Computed values

Formula & Symmetry & System & Functional & Remark & Result \\
\hline
In-Ga-Zn oxide (amorphous, 5:1:6 metal atomic ratio) & - & O atom (neighbours Ga at 1.98 Å (which has 4 O), Zn at 2.05 Å (4 O), In at 2.16 Å (5 O), In at 2.18 Å (5 O); 2.38 Å from the defect) at an O vacancy holding one H (charge +1; as H on metal; the missing O was bonded to 1 In, 1 Ga and 2 Zn; nearest metals Ga at 1.8 Å, Zn at 2.0 Å, In at 2.1 Å, Zn at 2.7 Å and Zn at 3.0 Å) & HSE06 ΔSCF on r²SCAN geometries & not checked against measurements; a learned potential made the glass; without the cell's charged background, about 0.2 eV higher per unit of positive charge & XPS chemical shift ΔE_b of the O 1s level relative to its mean in the defect-free film 0.84 eV \\
4H-SiC & - & antisite silicon on the carbon sublattice (Si_{C}), quasi-cubic C site, spin moment 1 μB in charge state +1 and 0 μB in charge state 0 & HISS & such values missed their lab check & classical (Franck-Condon) emission energy for radiative electron capture at charge +1 2.78 eV; vertical optical transition energy for electron ionization at q = 0 3.62 eV; E_em for hole capture at q = 0 (vertical, if radiative) 0.06 eV; E_opt (vertical), hole photoionization to the valence band from charge +1 0.91 eV \\
diamond cubic Si & - & gold–carbon defect pair (Au_{Si}–C_{i}), charge -2, spin 1/2, about Cs symmetry, nucleus: Au with 5 Si at 2.42 to 2.52 Å, part of the defect, 3.48 Å from the atom with the most spin & HSE06 & transition-metal guests' couplings missed their lab check & ¹⁹⁷Au isotropic hyperfine coupling constant -3.26 MHz; ¹⁹⁷Au hyperfine anisotropy parameter (A_∥ − a_iso)/2 0.78 MHz \\
clean β-Si3N4(0001) surface & - & band of the symmetric C-H stretch of CH2 bonded to C and N (one mode per cell) at the reacting site after the step Hf(NEtMe)4 → Hf(NEtMe)3* + NEtMe*, 1.5 nm² surface cell & PBEsol & the product may have lower forms & average length of the stretching bonds 1.120 Å \\
dissociation of adsorbed CH2OH into CHOH* and H* on Si-terminated NbSi2(10-12) & - & - & harmonic transition-state theory on r²SCAN+rVV10//rev-vdW-DF2 & the same calculation in rev-vdW-DF2 missed its lab check on barriers; the surface itself rearranges & log₁₀(k_−1/s⁻¹), reverse step, per site with θ = 1 for each reacting adsorbate, T = 300 °C 7.0 \\
amorphous In-Ga-Zn oxide (In:Ga:Zn = 1:3:2) & - & O atom (neighbours Ga at 1.86 Å (which has 3 O), Zn at 2.08 Å (4 O), In at 2.29 Å (6 O), In at 2.47 Å (6 O); 2.44 Å from the defect) at an O vacancy holding one H (charge +1; as H on metal; the missing O was bonded to 1 In and 3 Ga; nearest metals Ga at 1.6 Å, Ga at 2.3 Å, In at 2.4 Å, Ga at 2.5 Å and Ga at 3.1 Å) & HSE06 on r²SCAN geometries & such values missed their lab check; a learned potential made the glass & electric quadrupole coupling constant C_Q of the O-17 nucleus -1.38 MHz; quadrupole asymmetry parameter η 0.69 \\
gas-phase reaction P(SH)3 → P(SH)2 + SH & - & - & ωB97M(2)//PBE0-D3(BJ) & not checked against measurements & reaction enthalpy for bond cleavage at 298 K 257.9 kJ/mol \\
α-quartz SiO2 & P3221 & phosphorus–hydrogen defect pair (P_{Si}–H_{i}), charge 0, C1 symmetry, local vibrational mode: the highest of 6, mainly a stretch of P-H & r²SCAN & - & harmonic frequency ω 2442 cm-1; harmonic vibrational frequency of the deuterated defect (H → D) 1753 cm-1 \\
the reaction Ti(CH3)Br3* + H* → TiBr3* + CH4* on Al-terminated γ-TiAl(110) & - & - & harmonic transition-state theory on RPBE//rev-vdW-DF2 & a much lower path may exist & log₁₀(k_1/s⁻¹), forward step, per site with θ = 1 for each adsorbed reactant, T = 200 °C -0.3; log₁₀(k_1/s⁻¹), forward step, per site with θ = 1 for each adsorbed reactant, T = 300 °C 2.2; log₁₀(k_1/s⁻¹), forward step, per site with θ = 1 for each adsorbed reactant, T = 400 °C 3.9 \\
C2H2 on Si-terminated Mo3Si(110) & - & - & rev-vdW-DF2 & - & nearest surface Si distance from adsorbate C 1.87 Å; nearest surface Mo distance from adsorbate C 2.14 Å; intra-adsorbate C–H bond length 1.10 Å; C–C bond distance in the adsorbate 1.43 Å \\
*(CH3)2NNH2 + *O → *CH3N(CH2)NH2 + *OH on Mo(110) & - & - & harmonic transition-state theory on RPBE//rev-vdW-DF2 & - & log₁₀(k_1/s⁻¹), forward step, per site with θ = 1 for each adsorbed reactant, T = 200 °C -1.9; log₁₀(k_1/s⁻¹), forward step, per site with θ = 1 for each adsorbed reactant, T = 300 °C 0.6; log₁₀(k_1/s⁻¹), forward step, per site with θ = 1 for each adsorbed reactant, T = 400 °C 2.3; log₁₀(k_−1/s⁻¹), reverse step, per site with θ = 1 for each reacting adsorbate, T = 300 °C 5.0 \\
α-AlF3(01-12) at the pentacoordinated surface site & - & reaction Al* + 3 F* + 3 H2(g) → Al vacancy + AlH3(g) + 3 HF(g) at a top Al atom (originally bonded to 5 F), 1.92 nm² supercell & HSE06-D3(BJ)//r²SCAN+rVV10 & r2SCAN+rVV10 missed its lab check on which materials etch & overall ΔE per removed atom 10.05 eV \\